Computed values

* Ni<sub>2</sub>Co (C2/m, no. 12): DFT-PBEsol magnetic moment 0.96 μB per atom